compound  system  method  remark  result
Cu(111)/bcc Ta(110) CSL heterointerface containing Ni  lowest-energy site, 1 solute per 0.78 nm², 14:10 coincidence of surface cells, 10.2° rotation, Ta strained 3.1% and -2.7%  r2SCAN meta-GGA  an idealized interface, with no sites tried inside the Ta  shortest Ni-Cu distance from the solute 2.45 Å; shortest Ni-Ta distance from the solute 2.50 Å; Bader charge of the Ni solute -0.37 e; Voronoi volume of the Ni solute 13.0 Å³
Ni at the fcc Cu Σ9 (221)[11̄0] symmetric tilt GB  preferred segregation site, areal solute density 1/0.77 nm⁻²  r2SCAN meta-GGA  -  shortest Ni-Cu distance from the solute 2.44 Å; Bader charge of the Ni solute -0.08 e; Voronoi volume of the Ni solute 11.1 Å³